| Compound | Symmetry | System | Functional | Remark | d$_{min}$(Rh–Rh) [Å] | Smallest separation between any rhodium atom and its nearest silicon neighbour [Å] | d$_{min}$(Si–Si) [Å] |
|---|---|---|---|---|---|---|---|
| rhodium monosilicide | Pnma | Si randomly substituted for Rh, 12% of Rh sites, equivalent to 6.0 per 100 total lattice sites | GGA-PBEsol | a cell changed shape, which a film might not allow | 2.75 | 2.30 | 2.35 |